Formula & Symmetry & Method & Electron effective mass [m₀] \\
\hline
Bi4MgO8 & P1 & r²SCAN & 0.79 \\